Calculated properties

Crystal & Space group & Case & Method & Remark & Energy of the highest-frequency phonon mode [meV] \\
\hline
CaGaGe & P6$_3$/mmc, hexagonal & - & r²SCAN & - & 31 \\
zirconium diphosphide (ZrP$_2$) & Pnma, orthorhombic & - & r²SCAN & - & 50 \\
holmium dodecaboride (HoB$_{12}$) & Fm$\bar{3}$m, cubic & - & r²SCAN & - & 130 \\
Y$_3$Ni$_4$B$_4$C$_3$ & I4/mmm, tetragonal & - & r²SCAN & - & 160 \\
Mg6Si2N & Fm-3m & - & r²SCAN & - & 68 \\
Tb$_3$Cu$_4$Si$_4$ & Immm, orthorhombic & - & r²SCAN & - & 50 \\
Pt5AlP & P4/mmm & - & PBEsol with spin–orbit coupling & - & 45 \\
Pt$_2$In$_3$ & P$\bar{3}$m1, trigonal & - & PBEsol with spin–orbit coupling & - & 24 \\
ordered MgTe$_{0.75}$Se$_{0.25}$ & P$\bar{4}$m2, tetragonal & electron carriers & PBEsol on HSE06 bands with spin–orbit coupling & - & 38 \\
TiNbCu4 & Immm & - & r²SCAN & - & 37 \\
L10 AgAu & P4/mmm, tetragonal & - & PBEsol with spin–orbit coupling & - & 22 \\
Ru5Si3 & Pbam & - & r²SCAN & - & 53 \\
MgTa$_3$Ru$_4$ & I4/mmm, tetragonal & - & r²SCAN & - & 42 \\
B2 AuZn & - & - & r²SCAN & - & 21 \\
NiAs-type IrSn & P6$_3$/mmc, hexagonal & - & r²SCAN & - & 25 \\
SrPtSi & P2$_1$3, cubic & - & r²SCAN & - & 49 \\
Li$_4$Ba & P6$_3$/mmc, hexagonal & - & r²SCAN & - & 44 \\
Hf$_2$C & Fd$\bar{3}$m, cubic & - & PBEsol with spin–orbit coupling & - & 84 \\
Ta$_2$PdS$_6$ & C2/m, monoclinic & - & PBEsol with spin–orbit coupling & - & 48 \\
HfRhIrZn & F$\bar{4}$3m, cubic & - & r²SCAN & - & 26 \\
beta-silicon nitride & P6$_3$/m, hexagonal & p-type carriers & PBEsol on HSE06 bands & The power factor isn't converged with the carriers' mesh of wavevectors & 143 \\
titanium diantimonide (TiSb$_2$) & I4/mcm, tetragonal & - & r²SCAN & - & 34 \\
Y$_4$PSe$_2$S & P2/m, monoclinic & - & r²SCAN & - & 42 \\
magnesium oxide (MgO) & - & p-type carriers & PBEsol on HSE06 bands with spin–orbit coupling & - & 90 \\